Simulation summary

## CdZnSeTe (P3m1, No. 156), (0001) in-plane biaxial strain of -0.5%
GGA-PBEsol results
lowest optical phonon frequency at Γ (imaginary shown as negative): 34.30 cm-1

## Sb2Se2Te (R3m, No. 160), +3% (0001) biaxial strain, out-of-plane dimension fixed
LAK results
calculated energy band gap: 0.39 eV

## MgZn3S4 (P3m1), -3.6% uniaxial strain along [0001]
GGA-PBEsol results
εs: 8.3

## CdZnSSe (P3m1, No. 156), with the lattice vectors of HgZnSSe
PBE+D3(BJ) results
lowest optical phonon frequency at Γ (imaginary shown as negative): 38.89 cm-1